{"compound": "cubic PtAu7", "space_group": "Fm-3m, cubic", "system": "neutral interstitial Au (Au_i), 32-atom cell", "method": "PBEsol", "density of states N(E) averaged over approximately EF ± 0.4 eV [states/eV per atom]": 0.288}